Calculated properties

When La2CoNiC (P4/mmm) is calculated with r²SCAN, the real relative permittivity (n² − k²) at 633 nm is -3.0 and the imaginary part of the dielectric function at 633 nm is 21.

When Ir₄TaY₂Ge₃ (P4̄m2, #115) is calculated with r²SCAN, the real relative permittivity (n² − k²) at 633 nm is 7.2 and the imaginary part of the dielectric function at 633 nm is 14.

When Ga₅Zn₂Ag₄ (C2/m, #12) is calculated with r²SCAN, the real relative permittivity (n² − k²) at 633 nm is -28 and the imaginary part of the dielectric function at 633 nm is 19.

When MgCo8 (I4/mmm) is calculated with r²SCAN, the real relative permittivity (n² − k²) at 633 nm is -9.5 and the imaginary part of the dielectric function at 633 nm is 24.